Calculated properties

Task: estimate the PBEsol ΔSCF on r2SCAN+rVV10 geometries result for a Hf atom (in C6H19HfN3; bonded to 3 N, and to 3 O of the surface) of reacted Hf(NMe2)4 (split into C6H19HfN3 (with H from the slab, on Hf and O) and C2H7N (with H from the slab, with no bond to the surface)) on hydroxylated (-111) surface of monoclinic HfO2 (2.3 terminal OH/nm², 2.3 bridging OH/nm², 2.3 H2O/nm²) (surface coverage 0.76 nm⁻²) (remark: its lab check passed, but had no case like this; its calibration, in a metal, may not carry over; other products may be lower; less sure for a transition metal in a compound).
Answer: EB(Hf 4f7/2) (adsorbate-free surface E_vac = 0, calibrated to one experimental line) 20.42 eV